DFT results

Q: What does r2SCAN give for Co1 Ni8 in No. 139?
A: The bulk modulus is 223 GPa.

Task: estimate the PBEsol result for Ag6 Cu6 La1 in No. 71.
Answer: bulk modulus 120 GPa

Q: What does r2SCAN+rVV10 give for Al2 Ca1 Se4 in No. 66?
A: The shear modulus is 23 GPa and the Young's modulus is 58 GPa.

Task: estimate the r2SCAN result for Cu1 O1 Zr6(201) in No. 2 (remark: perhaps lowered by a distortion).
Answer: surface energy 1.6 J/m²

Task: estimate the r2SCAN+rVV10 result for Si2Se in Cmcm (temperature: 300, grain: 1).
Answer: share of the heat-carrying phonons' scattering that is by four-phonon collisions at 300 K by the Boltzmann equation in r2SCAN 13.1 % and free path beyond which half of the heat is carried at 300 K by the Boltzmann equation in r2SCAN 51.3 nm

Q: What does r2SCAN give for Ca1 P4 Ru6 in No. 187?
A: The volume is 14 Å³ per atom.

Q: What does r2SCAN+rVV10 give for Er1 Na1 O6 Ti2 in No. 26?
A: The largest coupling of a longitudinal thickness vibration is 16.6 %, the largest longitudinal piezoelectric strain coefficient is 21.6 pC/N, the largest longitudinal piezoelectric stress coefficient is 4.47 C/m², the largest transverse coefficient e31,f of a clamped film is 2.59 C/m², the largest longitudinal piezoelectric voltage coefficient is 45.1 mV m/N and the largest harvesting figure e31,f²/ε is 14.0 GPa.

Task: estimate the r2SCAN+rVV10 result for YAP (YAlO3).
Answer: density 5.39 g/cm³, energy above competing phases -18 meV/atom and cohesive energy 7.04 eV/atom
Measurements on it find a density of 5.36 g/cm³ (GdFeO3 type).

Task: estimate the r2SCAN result for Ge3 Si1 Ti2 in No. 51.
Answer: volume 16 Å³ per atom

Q: What does r2SCAN+U give for Fe7 O12 Zn2 in No. 141?
A: The volume is 11 Å³ per atom.

Task: estimate the r2SCAN result for Al5 W1 in No. 182.
Answer: width of the hyperbolic range of photon energy 0.00 eV, chroma C* 2, lightness L* 79.7, redness a* -2, yellowness b* 0.0 and least plasma energy over polarisations 3.70 eV

Q: What does r2SCAN+rVV10 give for Al1 Co4 Fe1 in No. 156?
A: The density is 7.85 g/cm³, the energy above competing phases is 39 meV/atom, the cohesive energy is 4.98 eV/atom and the states at Fermi level is 0.62 per eV per atom.